Calculated properties

tetragonal calcium iron phosphide (CaFeP) in No. 129 by r2SCAN+rVV10 → number of electrons in occupied 3d states per Fe atom 6.8, occupied Fe 3d band center relative to the Fermi level -3.03 eV, number of electrons in occupied 3p states per P atom 4.6, occupied P 3p band center relative to the Fermi level -3.97 eV